Simulation summary

| compound | symmetry | theory | enthalpy of formation [eV/atom] |
|---|---|---|---|
| ThCo2As2 | I4/mmm | DFT (r2SCAN) | -0.72 |